formula, space group, case, theory, remark, substitutional energy [eV]
RhSi₃As₂, "P1, no. 1", "Ir substituting for Rh (site 1 of 2), 1/6 substitution", r2SCAN, -, -0.1
ordered Mg₀.₂Hg₀.₄Zn₀.₄Te, "R3m, no. 160", "Ga substituting for Hg (site 1 of 2), 1/8 substitution", r2SCAN, -, 0.4
La₃Y₂ScTe₆, "P-1, no. 2", "S substituting for Te (next to 3 La, 1 Sc and 2 Y), 1/18 substitution", r2SCAN, -, -1.3
Au5Ag, Cmmm, "Mg substituting for Ag, 1 in 6", MACE-MPA-0 (machine-learned potential), -, -1.5
ordered Hf₀.₃₇₅Zr₀.₆₂₅N, "R-3m, no. 166", "Ti substituting for Zr (site 3 of 3), 1/10 substitution", PET-OMat-S (machine-learned potential), -, 0.4
Mg2HfPd9, P4/mmm, "Zn substituting for Mg, 1 in 4", PET-MAD-S 1.6 (machine-learned potential), -, 0.6
TaW₃Mo₄, "Pmmm, no. 47", "vanadium substituting for W (site 2 of 2), 1/12 substitution", rev-vdW-DF2, doubtful: it includes the strain energy of another functional's geometry, -0.2
Au3Ag3Al2, P-62m, "Cu substituting for Au, 1 in 9", PBEsol, -, 0.4